First-principles data

Q: What does DFT-PBE give for an atomically thin sheet of Cr2Si2Te5S (remark: doubtful)?
A: The electron affinity is 4.53 eV.

Task: estimate the HSE06@PBE result for an atomically thin sheet of Sb2Te3.
Answer: electron affinity 4.02 eV